First-principles data

- Ga3AlN3As [Pm], +1.2% biaxial strain in the (001) plane: GGA-PBEsol density of states within about 0.2 eV of the Fermi level 0.057 states/eV per atom, energy relative to the unstrained cell 3.153 meV/atom, mean in-plane stress, positive in tension 3.082 GPa
- NiAuIn2 [R3m], with the lattice vectors of NiAuAg2: AM05 (remark: doubtful) density of states within about 0.2 eV of the Fermi level 0.524 states/eV per atom, mean Fermi velocity 5.284 10⁵ m/s
- AgAuSn2 [P4/mmm], on the lattice of AgInSn2: GGA-PBEsol density of states within about 0.2 eV of the Fermi level 0.471 states/eV per atom
- KSrMgIn [F-43m]: BEEF-vdW density of states within about 0.2 eV of the Fermi level 0.970 states/eV per atom, mean Fermi velocity 4.657 10⁵ m/s
- WCuAl [P3112]: HISS+SOC density of states within about 0.2 eV of the Fermi level 0.271 states/eV per atom
- Ta5V2 [R-3m]: HSE density of states within about 0.2 eV of the Fermi level 1.078 states/eV per atom
- HfTiMoCu [P4mm]: HSE density of states within about 0.2 eV of the Fermi level 0.667 states/eV per atom, mean Fermi velocity 4.431 10⁵ m/s
- BaPt4Cd [F-43m], on the lattice of BaPt4In: optB86b-vdW density of states within about 0.2 eV of the Fermi level 0.752 states/eV per atom
- Rh2ZnAl [Fm-3m], uniaxial [001] strain of +2%, laterally clamped: GGA-PBEsol density of states within about 0.2 eV of the Fermi level 0.289 states/eV per atom, mean Fermi velocity 7.494 10⁵ m/s, energy relative to the unstrained cell 5.006 meV/atom, uniaxial stress, positive in tension 5.929 GPa
- Y6Al2C [Fm-3m], with the lattice vectors of Y6Al2O: SCAN+rVV10 (remark: doubtful: the average over energy may be far from the value at the Fermi level itself, and can even change the other way) density of states within about 0.2 eV of the Fermi level 0.630 states/eV per atom
- Y3ZnAl2 [P4/mmm]: HSE density of states within about 0.2 eV of the Fermi level 0.370 states/eV per atom
- Zr3C2 [R-3m]: r2SCAN+rVV10 density of states within about 0.2 eV of the Fermi level 0.424 states/eV per atom
- LuAgO [P4/nmm]: PBEsol+U density of states within about 0.2 eV of the Fermi level 0.178 states/eV per atom
- 1T-SiTe2 [P-3m1]: DFT-LDA (remark: doubtful) density of states within about 0.2 eV of the Fermi level 0.466 states/eV per atom
- HfCd [P4/nmm]: optPBE-vdW density of states within about 0.2 eV of the Fermi level 0.584 states/eV per atom
- Mo2Ru3Ir2Rh [Amm2]: HSE03+SOC density of states within about 0.2 eV of the Fermi level 0.365 states/eV per atom
- Pt3PdSi2 [Cm]: vdW-DF-cx density of states within about 0.2 eV of the Fermi level 0.471 states/eV per atom
- NbRh [P2/m], under 3 GPa pressure: HSE density of states within about 0.2 eV of the Fermi level 0.766 states/eV per atom
- CuSn4 [Ccce], uniaxial strain ∥ [010]: -2%: GGA-PBEsol density of states within about 0.2 eV of the Fermi level 0.453 states/eV per atom, uniaxial stress, positive in tension -1.243 GPa
- TaRh2B4 [Immm], -1.5% uniaxial strain along [001]: r²SCAN density of states within about 0.2 eV of the Fermi level 0.208 states/eV per atom, energy relative to the unstrained cell 3.173 meV/atom, uniaxial stress, positive in tension -7.282 GPa
- CaLiZrIn [F-43m]: HSE12s+SOC density of states within about 0.2 eV of the Fermi level 0.620 states/eV per atom, mean Fermi velocity 2.573 10⁵ m/s, shear modulus (Hill average) 33.20 GPa, Young's modulus (Hill average) 82.07 GPa, elastic constant C11 80.68 GPa, elastic constant C12 37.38 GPa
- ZrGaZn2 [I4/mmm]: HSE density of states within about 0.2 eV of the Fermi level 0.470 states/eV per atom, mean Fermi velocity 6.532 10⁵ m/s, shear modulus (Hill average) 39.25 GPa, Young's modulus (Hill average) 103.3 GPa, elastic constant C11 163.0 GPa, elastic constant C12 80.00 GPa
- ScZr4NbSi4 [P4/m]: r2SCAN+SOC density of states within about 0.2 eV of the Fermi level 0.723 states/eV per atom
- TaCr2 [Fd-3m], +2.25% biaxial strain in the (111) plane: r2SCAN+SOC density of states within about 0.2 eV of the Fermi level 0.889 states/eV per atom, energy relative to the unstrained cell 15.52 meV/atom, mean in-plane stress, positive in tension 7.927 GPa
- YMnCo4 [F-43m]: r²SCAN density of states within about 0.2 eV of the Fermi level 0.997 states/eV per atom, spin polarisation near the Fermi level -73.32 %, largest spin moment on one atom 3.960 μB
- In4BiSb3 [I4mm], under 2 GPa pressure: HSE density of states within about 0.2 eV of the Fermi level 0.198 states/eV per atom
- Nb4B2SnTe [P-6m2], uniaxial strain ∥ [11-20]: -2.4%: HSE density of states within about 0.2 eV of the Fermi level 0.332 states/eV per atom, energy relative to the unstrained cell 6.612 meV/atom, uniaxial stress, positive in tension -5.644 GPa
- L12 FePt3 [Pm-3m], -1.6% biaxial strain in the (001) plane: WC (remark: not the ground state) density of states within about 0.2 eV of the Fermi level 1.161 states/eV per atom, mean Fermi velocity 3.018 10⁵ m/s, spin polarisation near the Fermi level -38.92 %, largest spin moment on one atom 3.132 μB; vs measured: unstrained FePt3 (Pm-3m): ordered moment 3.3 μB (for Fe)
- In3B2AsSb4 [R3m]: GGA-PBEsol density of states within about 0.2 eV of the Fermi level 0.170 states/eV per atom
- Hf2ZrGa3 [Cmmm]: optB88-vdW density of states within about 0.2 eV of the Fermi level 0.667 states/eV per atom
- IrCu2 [P-3m1]: HISS density of states within about 0.2 eV of the Fermi level 0.500 states/eV per atom, mean Fermi velocity 5.409 10⁵ m/s
- La3Cu [P4/mmm]: GGA-PBEsol density of states within about 0.2 eV of the Fermi level 1.280 states/eV per atom, mean Fermi velocity 3.285 10⁵ m/s, Drude plasma energy (mean over directions) 4.585 eV, Drude plasma energy (in the basal plane) 4.831 eV, Drude plasma energy (along c) 4.049 eV, resistivity times mean free path, ρλ (mean over directions) 11.05 10⁻¹⁶ Ω m²